With LAK on r²SCAN geometries, we obtain for a metal with a share of the trapped electrons at an O vacancy holding one H (charge -1; with two electrons trapped on metals) in glassy Ga2O3 (remark: such values missed their lab check; a learned potential made the glass; some sites include a lasting rearrangement of the glass; most sites are probably less stable than at charge +1) a site-averaged magnitude of the ⁷¹Ga NMR quadrupolar coupling C_Q (22 such Ga sites) of 27.0 MHz, a minimum magnitude of C_Q(⁷¹Ga) over 22 such Ga sites of 16.9 MHz, a maximum absolute ⁷¹Ga quadrupolar coupling constant C_Q among 22 sites where that atom is Ga of 40.5 MHz and a std. dev. (1σ) of abs(C_Q) for ⁷¹Ga over 22 sites where the atom is Ga of 6.0 MHz.
Calculations on the nearest metal to an H on metal at an O vacancy holding one H (charge -1; with two electrons trapped on metals) in low-density amorphous InGaZnO4 (5.53 g/cm³) with r²SCAN (remark: such values missed their lab check; a learned potential made the glass; some sites may ionize in a larger cell; some sites aren't minima in HSE06; some sites include a lasting rearrangement of the glass; most sites are probably less stable than at charge +1) yield a site-averaged magnitude of the ⁷¹Ga NMR quadrupolar coupling C_Q (14 such Ga sites) of 20.0 MHz, a minimum magnitude of C_Q(⁷¹Ga) over 14 such Ga sites of 11.0 MHz, a maximum absolute ⁷¹Ga quadrupolar coupling constant C_Q among 14 sites where that atom is Ga of 33.7 MHz and a std. dev. (1σ) of abs(C_Q) for ⁷¹Ga over 14 sites where the atom is Ga of 6.2 MHz.
Calculations on the metal atom (of those within 4 Å) whose 1s level changes most at interstitial H (charge +1) in amorphous In-Ga-Zn oxide (In:Ga:Zn = 1:1:2) with HSE06 on r²SCAN geometries (remark: such values missed their lab check; a learned potential made the glass) yield a site-averaged magnitude of the ⁷¹Ga NMR quadrupolar coupling C_Q (7 such Ga sites) of 18.1 MHz, a minimum magnitude of C_Q(⁷¹Ga) over 7 such Ga sites of 7.2 MHz, a maximum absolute ⁷¹Ga quadrupolar coupling constant C_Q among 7 sites where that atom is Ga of 28.9 MHz and a std. dev. (1σ) of abs(C_Q) for ⁷¹Ga over 7 sites where the atom is Ga of 7.0 MHz.
With LAK on r²SCAN geometries, we obtain for the nearest metal to an H on metal at an O vacancy holding one H (charge +1) in a-In–Ga–Zn–O with cation ratio In:Ga:Zn = 2:1:2 (remark: such values missed their lab check; a learned potential made the glass) a site-averaged magnitude of the ⁷¹Ga NMR quadrupolar coupling C_Q (6 such Ga sites) of 16.0 MHz, a minimum magnitude of C_Q(⁷¹Ga) over 6 such Ga sites of 6.8 MHz, a maximum absolute ⁷¹Ga quadrupolar coupling constant C_Q among 6 sites where that atom is Ga of 26.0 MHz and a std. dev. (1σ) of abs(C_Q) for ⁷¹Ga over 6 sites where the atom is Ga of 6.6 MHz.
With HSE06 on r²SCAN geometries, we obtain for the nearest metal to an H on metal at an O vacancy holding one H (charge -1; with two electrons trapped on metals) in a-In–Ga–Zn–O with cation ratio In:Ga:Zn = 1:4:1 (remark: such values missed their lab check; a learned potential made the glass; some sites may ionize in a larger cell; some sites include a lasting rearrangement of the glass; most sites are probably less stable than at charge +1) a site-averaged magnitude of the ⁷¹Ga NMR quadrupolar coupling C_Q (6 such Ga sites) of 26.4 MHz, a minimum magnitude of C_Q(⁷¹Ga) over 6 such Ga sites of 13.2 MHz, a maximum absolute ⁷¹Ga quadrupolar coupling constant C_Q among 6 sites where that atom is Ga of 39.6 MHz, a std. dev. (1σ) of abs(C_Q) for ⁷¹Ga over 6 sites where the atom is Ga of 10.4 MHz, a size of the quadrupole coupling C_Q of ⁷¹Ga (mean over the 3 sites where it's bonded to 3 O and 1 H) of 27.4 MHz and a size of the quadrupole coupling C_Q of ⁷¹Ga (mean over the 3 sites where it's bonded to 4 O and 1 H) of 25.5 MHz.
Calculations on the nearest metal to an H on metal at an O vacancy holding one H (charge -1; with two electrons trapped on metals) in amorphous indium gallium oxide with an atomic In:Ga ratio of 3:1 with LAK on r²SCAN geometries (remark: such values missed their lab check; a learned potential made the glass; most sites may ionize in a larger cell; some sites include a lasting rearrangement of the glass; most sites are probably less stable than at charge +1) yield a site-averaged magnitude of the ⁷¹Ga NMR quadrupolar coupling C_Q (5 such Ga sites) of 16.3 MHz, a minimum magnitude of C_Q(⁷¹Ga) over 5 such Ga sites of 10.7 MHz, a maximum absolute ⁷¹Ga quadrupolar coupling constant C_Q among 5 sites where that atom is Ga of 22.9 MHz and a std. dev. (1σ) of abs(C_Q) for ⁷¹Ga over 5 sites where the atom is Ga of 4.5 MHz.
With r²SCAN, we obtain for the metal atom (of those within 4 Å) whose 1s level changes most at an O vacancy (charge +2) in amorphous gallium zinc oxide with an atomic Ga:Zn ratio of 5:1 (remark: such values missed their lab check; a learned potential made the glass; some sites include a lasting rearrangement of the glass) a site-averaged magnitude of the ⁷¹Ga NMR quadrupolar coupling C_Q (7 such Ga sites) of 32.1 MHz, a minimum magnitude of C_Q(⁷¹Ga) over 7 such Ga sites of 20.8 MHz, a maximum absolute ⁷¹Ga quadrupolar coupling constant C_Q among 7 sites where that atom is Ga of 59.1 MHz and a std. dev. (1σ) of abs(C_Q) for ⁷¹Ga over 7 sites where the atom is Ga of 13.7 MHz.
Calculations on the nearest metal to an H on metal at an O vacancy holding one H (charge +1) in amorphous In-Ga-Zn oxide (In:Ga:Zn = 2:1:1) with r²SCAN (remark: such values missed their lab check; a learned potential made the glass) yield a site-averaged magnitude of the ⁷¹Ga NMR quadrupolar coupling C_Q (7 such Ga sites) of 18.3 MHz, a minimum magnitude of C_Q(⁷¹Ga) over 7 such Ga sites of 6.0 MHz, a maximum absolute ⁷¹Ga quadrupolar coupling constant C_Q among 7 sites where that atom is Ga of 26.8 MHz and a std. dev. (1σ) of abs(C_Q) for ⁷¹Ga over 7 sites where the atom is Ga of 6.9 MHz.
With r²SCAN, we obtain for the metal atom (of those within 4 Å) whose 1s level changes most at interstitial H (charge +1) in a-In–Ga–Zn–O with cation ratio In:Ga:Zn = 1:2:1 (remark: such values missed their lab check; a learned potential made the glass; some sites include a lasting rearrangement of the glass) a maximum absolute ⁷¹Ga quadrupolar coupling constant C_Q among 5 sites where that atom is Ga of 22.9 MHz and a std. dev. (1σ) of abs(C_Q) for ⁷¹Ga over 5 sites where the atom is Ga of 4.5 MHz.
Calculations on the nearest metal to an H on metal at an O vacancy holding one H (charge -1; with two electrons trapped on metals) in amorphous indium gallium oxide with an atomic In:Ga ratio of 1:5 with HSE06 on r²SCAN geometries (remark: such values missed their lab check; a learned potential made the glass; some sites include a lasting rearrangement of the glass; most sites are probably less stable than at charge +1) yield a site-averaged magnitude of the ⁷¹Ga NMR quadrupolar coupling C_Q (6 such Ga sites) of 19.9 MHz, a minimum magnitude of C_Q(⁷¹Ga) over 6 such Ga sites of 9.0 MHz, a maximum absolute ⁷¹Ga quadrupolar coupling constant C_Q among 6 sites where that atom is Ga of 31.4 MHz and a std. dev. (1σ) of abs(C_Q) for ⁷¹Ga over 6 sites where the atom is Ga of 7.4 MHz.
Calculations on the nearest metal to an H on metal at an O vacancy holding two H (charge 0) in amorphous gallium zinc oxide with an atomic Ga:Zn ratio of 2:1 with LAK on r²SCAN geometries (remark: such values missed their lab check; a learned potential made the glass) yield a site-averaged magnitude of the ⁷¹Ga NMR quadrupolar coupling C_Q (4 such Ga sites) of 20.2 MHz, a minimum magnitude of C_Q(⁷¹Ga) over 4 such Ga sites of 14.6 MHz, a maximum absolute ⁷¹Ga quadrupolar coupling constant C_Q among 4 sites where that atom is Ga of 26.5 MHz and a std. dev. (1σ) of abs(C_Q) for ⁷¹Ga over 4 sites where the atom is Ga of 5.0 MHz.
Calculations on the nearest metal to an H on metal at an O vacancy holding one H (charge -1; with two electrons trapped on metals) in amorphous In-Ga oxide (In:Ga = 1:1) with HSE06 on r²SCAN geometries (remark: such values missed their lab check; a learned potential made the glass; some sites may ionize in a larger cell; most sites are probably less stable than at charge +1) yield a site-averaged magnitude of the ⁷¹Ga NMR quadrupolar coupling C_Q (7 such Ga sites) of 15.4 MHz, a minimum magnitude of C_Q(⁷¹Ga) over 7 such Ga sites of 8.9 MHz, a maximum absolute ⁷¹Ga quadrupolar coupling constant C_Q among 7 sites where that atom is Ga of 24.4 MHz and a std. dev. (1σ) of abs(C_Q) for ⁷¹Ga over 7 sites where the atom is Ga of 5.8 MHz.